Simulation summary

first intermediate along the pathway for aqueous Al–P cleavage by HCl in AlP modeled as the Al(OH)2(H2O)-PH2 cluster, 3 further explicit waters, etchant at 1 mol/L, its parts already together, a path on which the metal first binds the new group; at this point: with the bond whole and a new group other than water on the metal by B3LYP-D4/C-PCM → internuclear distance of the scissile Al–P bond to the leaving group 2.355 Å, length of the new Al-Cl bond 2.193 Å, ∠(new ligand–central atom–leaving group) 108 degrees